Computed values

formula & space group & method & mean distance from the N site to its 6 nearest neighbours [Å] \\
\hline
As2 N2 Nb3 Ta1 & Cm, #8 & DFT-PBEsol & 2.284 \\
TaNbN2 & C2 & DFT-PBE & 2.239 \\